Task: estimate the HSE06 result for Rb5Cl4I(100) (C2/m) (20.5 Å thin film).
Answer: mean nearest-neighbour distance 3.285 Å, slab thickness between the outermost nuclei 19.78 Å and separation of the closest pair of atoms 3.090 Å

Task: estimate the HSE06 result for Al2SbBi(110) (I-42d) (13.3 Å thin film).
Answer: mean nearest-neighbour distance 2.682 Å, slab thickness between the outermost nuclei 11.71 Å and separation of the closest pair of atoms 2.649 Å

Q: What does PBEsol give for Ti8N3O2(110) (C2/m) (5.0 Å thin film)?
A: The mean nearest-neighbour distance is 1.988 Å, the slab thickness between the outermost nuclei is 3.367 Å and the separation of the closest pair of atoms is 1.925 Å.

Q: What does r²SCAN give for the (10-10) surface of Zr2Si (P-62m) (12.7 Å film)?
A: The mean nearest-neighbour distance is 2.745 Å, the slab thickness between the outermost nuclei is 11.04 Å and the separation of the closest pair of atoms is 2.677 Å.

Q: What does r²SCAN give for W7Cr6(10-11) (R-3m) (4.1 Å thin film)?
A: The mean nearest-neighbour distance is 2.482 Å, the slab thickness between the outermost nuclei is 3.596 Å and the separation of the closest pair of atoms is 2.358 Å.

Task: estimate the HSE06 result for the (001) surface of Ca5Se4Te (I4/m) (11.9 Å film).
Answer: mean nearest-neighbour distance 2.947 Å, slab thickness between the outermost nuclei 9.694 Å and separation of the closest pair of atoms 2.909 Å

Task: estimate the HSE06 result for the (010) surface of InAl2P2As (Cm) (8.0 Å film).
Answer: mean nearest-neighbour distance 2.386 Å, slab thickness between the outermost nuclei 6.583 Å and separation of the closest pair of atoms 2.317 Å

Task: estimate the HSE06+D3 result for a 2D sheet of bismuth selenobromide (BiSeBr) (P3m1) (4 layers thick).
Answer: mean nearest-neighbour distance 2.905 Å, height difference Δz between the highest and lowest atoms 23.13 Å and mean spacing of neighbouring layers 6.569 Å

Task: estimate the r²SCAN result for the (10-10) surface of Y3PdAl3Si2 (P-62m) (11.8 Å film).
Answer: mean nearest-neighbour distance 2.723 Å, slab thickness between the outermost nuclei 10.85 Å and separation of the closest pair of atoms 2.600 Å

Q: What does r²SCAN give for SrZrPd2(110) (P4/mmm) (4.8 Å thin film)?
A: The mean nearest-neighbour distance is 2.751 Å, the slab thickness between the outermost nuclei is 3.002 Å and the separation of the closest pair of atoms is 2.564 Å.

Q: What does HSE06 give for CuAlSeTe(010) (Cc) (4.1 Å thin film)?
A: The mean nearest-neighbour distance is 2.433 Å, the slab thickness between the outermost nuclei is 3.264 Å and the separation of the closest pair of atoms is 2.355 Å.

Task: estimate the r²SCAN result for Pd2CuIn(11-20) (P3m1) (5.8 Å thin film).
Answer: mean nearest-neighbour distance 2.566 Å, slab thickness between the outermost nuclei 5.207 Å and separation of the closest pair of atoms 2.463 Å

Q: What does PBEsol give for LiDySe2(11-20) (R-3m) (4.0 Å thin film)?
A: The mean nearest-neighbour distance is 2.549 Å, the slab thickness between the outermost nuclei is 2.243 Å and the separation of the closest pair of atoms is 2.508 Å.

Q: What does r²SCAN give for Ti4CrN5(110) (I4/mmm) (8.4 Å thin film) (remark: not the ground state)?
A: The mean nearest-neighbour distance is 2.021 Å, the slab thickness between the outermost nuclei is 6.671 Å and the separation of the closest pair of atoms is 1.946 Å.

Q: What does r²SCAN give for In4GaAsSb4(010) (Imm2) (9.0 Å thin film)?
A: The mean nearest-neighbour distance is 2.720 Å, the slab thickness between the outermost nuclei is 7.880 Å and the separation of the closest pair of atoms is 2.615 Å.

Task: estimate the r2SCAN+D3(BJ) result for a sheet of ZnBi2F12 (P-1) (1 layer).
Answer: mean nearest-neighbour distance 1.988 Å, height difference Δz between the highest and lowest atoms 7.661 Å, a-axis length 5.016 Å and lattice parameter b 5.486 Å

Task: estimate the PBEsol result for YMn2Ge2(100) (I4/mmm) (7.8 Å thin film).
Answer: mean nearest-neighbour distance 2.489 Å, slab thickness between the outermost nuclei 6.121 Å and separation of the closest pair of atoms 2.345 Å

Task: estimate the r2SCAN+D3(BJ) result for a sheet of W2S3Te (C2/m) (2 layers).
Answer: mean nearest-neighbour distance 2.454 Å, height difference Δz between the highest and lowest atoms 10.01 Å and mean spacing of neighbouring layers 6.270 Å

Task: estimate the r²SCAN result for Zr2MnCu(110) (P4/mmm) (4.5 Å thin film).
Answer: mean nearest-neighbour distance 2.641 Å, slab thickness between the outermost nuclei 2.574 Å and separation of the closest pair of atoms 2.627 Å

Q: What does r²SCAN give for Ti2Ge(001) (I4/mmm) (14.3 Å thin film)?
A: The mean nearest-neighbour distance is 2.611 Å, the slab thickness between the outermost nuclei is 11.75 Å and the separation of the closest pair of atoms is 2.599 Å.

Task: estimate the r²SCAN result for Y2Pt2In3(001) (C2/m) (6.8 Å thin film).
Answer: mean nearest-neighbour distance 2.847 Å, slab thickness between the outermost nuclei 6.019 Å and separation of the closest pair of atoms 2.797 Å

Task: estimate the HSE06 result for Pb3SnSe2Te2(010) (Cm) (4.4 Å thin film).
Answer: mean nearest-neighbour distance 2.856 Å, slab thickness between the outermost nuclei 2.375 Å and separation of the closest pair of atoms 2.721 Å

Task: estimate the PBEsol result for Ba2PdGa2(001) (C2/m) (10.6 Å thin film).
Answer: mean nearest-neighbour distance 2.846 Å, slab thickness between the outermost nuclei 8.357 Å and separation of the closest pair of atoms 2.515 Å

Q: What does r²SCAN give for Mg4ZnGa(110) (P4/mmm) (9.2 Å thin film)?
A: The mean nearest-neighbour distance is 2.837 Å, the slab thickness between the outermost nuclei is 7.230 Å and the separation of the closest pair of atoms is 2.792 Å.